Computed values

r2SCAN meta-GGA gives YPt4Cu [F-43m] an ε_1 at 633 nm of 1.4 and an imaginary part of the dielectric constant at a wavelength of 633 nm of 23.